## bare Cu(111) slab, reaction Ru(tmm)(CO)3 → Ru(tmm)(CO)2* + CO* (Ru(tmm)(CO)3 = tricarbonyl(trimethylenemethane)ruthenium) at a full inhibitor layer of butanethiol (bound by BuSH → C4H9S* + ½ H2; 6.1 per nm²), 1.48 nm² periodic slab, gas held at 10 Pa
transition-state theory on r2SCAN+rVV10 results
remark: not checked against measurements; a structure isn't fully relaxed; a surface atom is drawn up, over an unknown barrier; from a constrained structure, not a true saddle; the final products' energy is unknown; the inhibitors move aside, over an unknown barrier; with estimated vibrations
log10 of the net turnover frequency in s⁻¹ at 150 °C, neglecting competing reactions: -48.2
log10 of the net turnover frequency in s⁻¹ at 250 °C, neglecting competing reactions: -39.1
log10 of the net turnover frequency in s⁻¹ at 350 °C, neglecting competing reactions: -32.9

## boron nitride [P6₃mc], intrinsic I1 fault on the (0001) plane, periodic images 48 Å apart
HSE06 on r2SCAN geometries results
calculated Eg without the fault: 6.521 eV